First-principles data

formula; symmetry; theory; remark; enthalpy of mixing ΔH_mix from the I-42m end members Ag2CdSiS4 and Au2CdSiS4 [meV atom⁻¹]
tetragonal CdAuAgSiS4; I-4; LDA; doubtful: the cell and its end members may not have kept one structure; -0.641